Computed values

At the HSE06+D3(BJ) level, SnTiS2Se2 (P3m1, No. 156) shows a calculated widest gap near the Fermi level of 0.803 eV and a calculated gap between filled and empty levels of 0.803 eV.
According to HSE06 hybrid DFT, the Si_Sb defect in Au2Cs4AsSb (Amm2, No. 38) (site fraction 1/4) has a calculated widest gap near the Fermi level of 0.824 eV, a calculated gap between filled and empty levels of 0.824 eV, a net spin moment of the cell of 1 μB and a largest spin moment on one atom of 0.222 μB.
At the HSE06 hybrid DFT level, ordered Cd0.75Hg0.25S (P-43m, No. 215) shows a calculated widest gap near the Fermi level of 1.645 eV and a calculated gap between filled and empty levels of 1.645 eV.
According to TPSS, the Vac_Sr⁰ defect in NiSrH6 (R-3m, No. 166) (periodic cell with 32 atoms) has a calculated widest gap near the Fermi level of 1.233 eV and a calculated gap between filled and empty levels of 0.000 eV.
At the HSE06 hybrid DFT level, the P_In⁰ defect (site 3 of 5) in AlIn5P3Sb3 (Cm, No. 8) (periodic cell with 36 atoms) shows a calculated widest gap near the Fermi level of 0.554 eV and a calculated gap between filled and empty levels of 0.554 eV.
At the B1WC level, the Sb_Bi defect in BiLi2RbCl6 (R-3, No. 148) (site fraction 1/4) shows a calculated widest gap near the Fermi level of 4.333 eV and a calculated gap between filled and empty levels of 4.333 eV.
According to HSE06 hybrid DFT, the Pb_Na defect in ThNa2Rb2O4 (C2/m, No. 12) (site fraction 1/6) has a calculated widest gap near the Fermi level of 2.348 eV, a calculated gap between filled and empty levels of 0.568 eV, a net spin moment of the cell of 1 μB and a largest spin moment on one atom of 0.026 μB.
At the HSE06 hybrid DFT level, Si substituting for B (site 3 of 5) in GaB5P6 (P1) (1 in 10) shows a calculated widest gap near the Fermi level of 0.260 eV and a calculated gap between filled and empty levels of 0.000 eV.